Simulation summary

- FeGeN$_2$ in Pna2$_1$, orthorhombic: DFT (r2SCAN) density 5.69 g/cm³, cohesive energy 4.63 eV/atom
- Ba2AuI5 in C2/m: hybrid DFT (HSE06) volume 50.6 Å³/atom
- Cu$_2$ZnTcO$_6$ in P-1, triclinic: DFT (r2SCAN) volume 10.6 Å³/atom
- VTcF6 in Fm-3m: r²SCAN+U largest atomic moment 2.09 μB, magnetisation 0.00 T, lead of parallel spins over the best other order -233.9 meV per magnetic atom
- α-palladous chloride in Pnnm, orthorhombic: r²SCAN+rVV10 binding energy of chains 134 meV/Å
- Fe$_2$F$_7$ in Imma, orthorhombic: DFT-PBE magnetic moment 0.11 μB/atom
- Ti$_2$Mn$_2$H in Imma, orthorhombic: DFT (r2SCAN) formation energy -0.21 eV/atom
- TcNiAl$_2$ in Fm-3m, cubic: DFT (r2SCAN) formation energy -0.54 eV/atom
- Na$_2$NiSnO$_4$ in P2/m, monoclinic: DFT (r2SCAN) formation energy -1.72 eV/atom
- BeSe in P63/mmc: DFT (r2SCAN) formation energy -0.37 eV/atom
- K2FeCuSb2 in P-4m2: DFT (r2SCAN) magnetic moment 0.00 μB/atom
- V$_2$O$_3$F in Amm2, orthorhombic: r²SCAN+U fit to orders spin-wave stiffness by the fit to orders 169 meV Å²
- LiNi$_2$MnO$_4$ in C2/c, monoclinic: r²SCAN+U volume 9.1 Å³/atom
- Ni$_2$CrO$_5$ in I4$_1$/amd, tetragonal: r²SCAN+U density 4.47 g/cm³
- MnMoN2 in P63/mmc: DFT (r2SCAN) volume 10.0 Å³/atom
- lithium metaperiodate in Pnc2, orthorhombic: DFT (r2SCAN) magnetic moment 0.00 μB/atom
- PbZnF$_6$ in R-3, rhombohedral: DFT (r2SCAN) density 5.80 g/cm³, energy above competing phases -32 meV/atom, cohesive energy 3.49 eV/atom
- LiYSiO$_4$ in Pnma, orthorhombic: hybrid DFT (HSE06) magnetic moment 0.00 μB/atom
- SrThF$_6$ in P-6m2, hexagonal: PBE0 volume 13.9 Å³/atom
- ScCrN$_2$ in R-3m, rhombohedral: r²SCAN+rVV10 largest atomic moment 2.30 μB, magnetisation 0.00 T, lead of parallel spins over the best other order -144 meV per magnetic atom
- Na2Co(SeO4)2·2H2O in P-1: r²SCAN+U magnetic moment 0.00 μB/atom
- Rb$_3$AsF$_6$ in C2/m, monoclinic: DFT (r2SCAN) density 3.67 g/cm³, energy above competing phases 106 meV/atom, cohesive energy 3.66 eV/atom
- RaTe$_2$ in C2/c, monoclinic: DFT-PBEsol volume 41.7 Å³/atom
- Ca2HfO4 in P21/c: r²SCAN+rVV10 formation energy -3.54 eV/atom